According to TASK, an N vacancy with added H near the interface of Al2O3 on GaN(0001) (1.5 Å into the GaN from interface 1, the Ga face, (0001), of GaN against Al2O3) (remark: one site in one model; a metastable level in HSE06; includes a wider rearrangement of the stack; its depth differs with its charge; the same calculation in HSE06 missed its lab check) has a transition level above valence band of GaN (+1/0) of 1.18 eV and a transition level above valence band of GaN (-1/-2) of 2.93 eV.

According to HSE06 on r²SCAN geometries, an O atom (bonded to 4 In; 3.29 Å from the defect) at an O vacancy with one H 2.8 Å away (charge -1; as H on metal; the missing O was bonded to 4 In; the metals nearest to the vacant site are In at 1.8 Å, In at 2.1 Å, In at 2.1 Å, In at 2.6 Å and In at 3.7 Å) in glassy In2O3 (remark: such values missed their lab check; a learned potential made the glass; it may ionize in a larger cell; metals trap two of the electrons, and in HSE06 such forms are almost never as stable as charge +1; the sign means little, as η is near 1) has a quadrupole coupling C_Q of ¹⁷O of 2.69 MHz.

At the G0W0@ωB97X-D3(BJ)//ωB97X-D3(BJ) level, gaseous NiCl2(thf) (name: dichloro(tetrahydrofuran)nickel) (remark: not checked against measurements) shows a binding energy of occupied level 7 (counted from the highest, with levels of like energy grouped) of 11.2 eV, a binding energy of occupied level 8 (counted from the highest, with levels of like energy grouped) of 11.4 eV, a binding energy of occupied level 9 (counted from the highest, with levels of like energy grouped) of 11.4 eV, a binding energy of occupied level 10 (counted from the highest, with levels of like energy grouped) of 11.5 eV, a binding energy of occupied level 11 (counted from the highest, with levels of like energy grouped) of 11.7 eV and a binding energy of occupied level 12 (counted from the highest, with levels of like energy grouped) of 11.7 eV.

At the r²SCAN+rVV10 on rescaled rev-vdW-DF2 geometries level, Ir-substituted Ti5Si3(0001) (one Si replaced in the terminating Si/Ti plane) (remark: the same calculation in rev-vdW-DF2 missed its lab check on pure metals; the slab may have a lower magnetic state; reference state: run without spin, though it may be magnetic) shows a segregation energy (from the like site 5.1 Å deep, negative if this site is favored) of -0.10 eV.

According to HISS, an interstitial O2 molecule in amorphous In-Zn oxide (In:Zn = 1:1) (remark: a learned potential made the glass; not checked against measurements, and a related check on crystals missed) has a standard deviation over sites beside voids of the effective correlation energy U of 0.61 eV.

At the DD-PBE0 on HSE06 geometries level, Hg on Hf's site in monoclinic HfO2 (P21/c) (charge -3, spin 1/2, about C1 symmetry, nucleus: O with 3 Hf at 2.03 to 2.15 Å, 2.55 Å from the atom with the most spin) (remark: this charge is never the stable one) shows an isotropic ¹⁷O hyperfine coupling a of -67.5 MHz, an axial ¹⁷O hyperfine coupling b (A∥ = a + 2b) of -4.90 MHz, a quadrupole coupling eQVzz/h of ¹⁷O of -0.80 MHz and a net spin on the atom (in its Voronoi cell) of 0.057 electrons.

According to PBE0-D3(BJ)/SMD//B3LYP-D4 with 12 explicit outer waters, the aqueous half-reaction [WO2F(OH)2(H2O)]⁻ + H⁺ + e⁻ ⇌ [WOF(OH)3]⁻ + H2O (remark: the method's mean absolute error on like measurements is 0.19 V) has a standard reduction potential vs SHE of -0.57 V.

At the HSE06 level, Li_Ga–S_N in GaN (charge +1, spin 1, about Cs symmetry, nucleus: N with 4 Ga at 1.94 to 1.96 Å, 3.0 Å from the atom with the most spin, mean of 2 alike) shows an isotropic ¹⁴N hyperfine coupling a of 1.61 MHz, an axial ¹⁴N hyperfine coupling b (A∥ = a + 2b) of 1.23 MHz, a quadrupole coupling eQVzz/h of ¹⁴N of 0.20 MHz, a field-gradient asymmetry η of 0.56, a net spin on the atom (in its Voronoi cell) of 0.043 electrons and a net s spin on the atom (in its PAW sphere) of 0.002 electrons.